PBE+D3(BJ) predicts that thortveitite-type Mg2As2O7 (C2/m) has a mean electron mass of 0.40 electron masses.
GGA-PBE predicts that hexagonal In2GaAlO6 (P-6m2) (+1.6% uniaxial strain along [0001]) has a mean electron mass of 0.22 electron masses.
WC predicts that tetragonal Ba3SnTi2O9 (P4/mmm) (at 15 GPa) has a mean electron mass of 0.57 electron masses.
r²SCAN gives perovskite GdScO3 (+1.6% uniaxial strain along [010]) a mean electron mass of 2.26 electron masses.